breaking of the Si-O bond in SiF3-OAl(OH)3⁻ by H3PO4 in aqueous solution, with the anion as a cluster model of a silicate of Al, 3 additional explicit water molecules, 1 M etchant, associative mechanism by r2SCAN-D4/SMD//B3LYP-D4 (remark: this method missed its lab check; in ωB97M-V/SMD it lies below a neighboring minimum, so is no barrier from that side; includes the metal's uptake of water; the metal may hold too few waters; forms with a further bridge, which can be much lower, were left out) -> Gibbs free energy change from the isolated reactants to the second transition state (hydrogen transfer) at 25 °C -8.3 kJ/mol
H_ad–Mn_Mo complex, free-standing 2H-phase MoTe2 single layer by r2SCAN+rVV10 (remark: the same atoms are lower as another defect; not checked against measurements) -> E_bind (> 0 is attractive) for neutral defects 0.92 eV